Simulation summary

Compound, Symmetry, System, Functional, Result
titanium germanide Ti2Ge, R-3m, -, r²SCAN, electronic DOS in a window of about ±0.2 eV centered on the Fermi energy 0.560 states/eV per atom; avg. Fermi velocity vF 2.047 10⁵ m/s
platinum palladium nickel silicide PtPd2NiSi2, P-4m2, -1.5% biaxial strain parallel to (100), PBE, electronic DOS in a window of about ±0.2 eV centered on the Fermi energy 0.459 states/eV per atom